{"compound": "GaN(0001), with three F for every four top Ga atoms", "system": "reaction Ga* + F* + SiCl4(g) → GaCl* + SiFCl3(g) at a top Ga atom (originally bonded to 3 N and 3 F), 1.40 nm² surface cell", "method": "ωB97M-V//r2SCAN+rVV10", "remark": "not checked against measurements; the polar slab has an unscreened field", "energy of reaction for ligand uptake [eV]": -0.99}
{"compound": "pristine wurtzite ZnO(10-10)", "system": "reaction ZnCl2* + TMEDA(g) → ZnCl2(TMEDA)* (TMEDA = tetramethylethylenediamine) at a top Zn atom (originally bonded to 3 O), 1.34 nm² surface cell", "method": "r2SCAN+rVV10", "remark": "not checked against measurements; a state may be metastable", "energy of reaction for ligand uptake [eV]": -1.87}